Calculated properties

[RPA@r2SCAN] K2TaNbO6 [Fm-3m]: formation energy referenced to the Pm-3m phases of KTaO3 and KNbO3 = -1.208 meV per atom